harmonic transition-state theory on r2SCAN+rVV10//rev-vdW-DF2 gives the reaction Rh(C2H4)2(acac)* → Rh(CH3C(O)CHC(CH2)O)(C2H4)2* + H* on Rh(111) (acac: acetylacetonate) (remark: the same calculation in rev-vdW-DF2 missed its lab check on barriers; it probably has a faster way to split; the slab's lower magnetic state isn't used) a log10 of the forward rate constant in s⁻¹ (200 °C) of 10.1, a log10 of the forward rate constant in s⁻¹ (300 °C) of 10.6, a log10 of the forward rate constant in s⁻¹ (400 °C) of 10.9, a log10 of the backward rate constant in s⁻¹ (300 °C, per site at unit coverages) of 5.0 and a log10 of the reaction probability per collision from the gas (300 °C) of 0.0.